At the HSE06 level, the (110) surface of Zr (space group Fm-3m) (7.9 Å film) shows an electronic density of states near the Fermi level (within about 0.2 eV) of 0.966 states/eV per atom.
According to GGA-PBEsol, Cu2HgGeS2Te2 (space group Fmm2) has an electronic density of states near the Fermi level (within about 0.2 eV) of 0.117 states/eV per atom, a Hill shear modulus of 21.79 GPa, an isotropic Young's modulus in the Voigt–Reuss–Hill (VRH) scheme of 58.57 GPa, a Poisson's ratio ν_H in the Hill approximation of 0.344, a longitudinal sound velocity v_l (polycrystalline) of 3.799 km s⁻¹ and a speed of sound (shear waves, polycrystal) of 1.853 km s⁻¹.
At the LDA (VWN) level, PdSnSe3 (space group P21/m) shows an electronic density of states near the Fermi level (within about 0.2 eV) of 0.390 states/eV per atom.
At the HSE06 level, a two-dimensional structure of CoTeS (space group P3m1) (4-layer stack) shows an electronic density of states near the Fermi level (within about 0.2 eV) of 0.325 states/eV per atom.
According to mBEEF, MgVN2(10-10) (space group R-3m) (5.8 Å thick film) has an electronic density of states near the Fermi level (within about 0.2 eV) of 0.138 states/eV per atom, a spin polarization near the Fermi level of 74.63 % and a maximum spin magnetic moment on a single atom of 1.874 μ_B.
At the HSE06 level, CoAuIn3(11-20) (space group P3m1) (4.5 Å thick film) shows an electronic density of states near the Fermi level (within about 0.2 eV) of 0.416 states/eV per atom.
At the TASK level, LaRhPdSbAs(100) (space group P4/nmm) (13.4 Å thick film) shows an electronic density of states near the Fermi level (within about 0.2 eV) of 0.466 states/eV per atom.
At the SG4 level, the (101) surface of ThAsS (space group P4/nmm) (7.2 Å film) shows an electronic density of states near the Fermi level (within about 0.2 eV) of 0.487 states/eV per atom.
According to HSEsol, SrZn2Sn2(100) (space group P21/m) (18.7 Å thick film) has an electronic density of states near the Fermi level (within about 0.2 eV) of 0.186 states/eV per atom.
At the rev-vdW-DF2 level, Ta2Pd(110) (space group Fmmm) (13.8 Å thick film) shows an electronic density of states near the Fermi level (within about 0.2 eV) of 0.829 states/eV per atom.
According to vdW-DF, Sr2IrZn(11-20) (space group R3m) (15.1 Å thick film) has an electronic density of states near the Fermi level (within about 0.2 eV) of 0.679 states/eV per atom.
According to HSE06, BaMo3Te3(0001) (space group P63/m) (9.1 Å thick film) has an electronic density of states near the Fermi level (within about 0.2 eV) of 0.364 states/eV per atom.